Simulation summary

SiHCl2(ads) on C54-TiSi2(111) (Si-term., 10.3 Cl/nm² preadsorbed), A = 1.36 nm² | rev-vdW-DF2 (remark: the surface itself rearranges; the layer rearranges into a higher form than its reference, and a lower one may exist; an adsorbed state may be short-lived; the layer has a lower arrangement that the search missed; may include a further rebuilding of the surface) | shortest bond from adsorbate Si to surface Si: 2.42 Å | longest Cl-Si bond length within the adsorbate: 2.07 Å | Si-H bond length within the adsorbate: 1.48 Å
SiH3 adsorbed on Ni/Si-terminated NiSi(111) | rev-vdW-DF2 | shortest bond from adsorbate Si to surface Si: 2.36 Å | longest Si-H bond length within the adsorbate: 1.50 Å
SiH2I adsorbed on Si-terminated tetragonal MoSi2(112) precovered with 16.9 Si per nm², 1.24 nm² cell | rev-vdW-DF2 (remark: the surface itself rearranges; the layer rearranges into a lower form than its reference; the layer has a lower arrangement that the search missed) | shortest bond from adsorbate Si to surface Si: 2.34 Å | Si-H bond length within the adsorbate: 1.49 Å | Si-I bond length within the adsorbate: 2.50 Å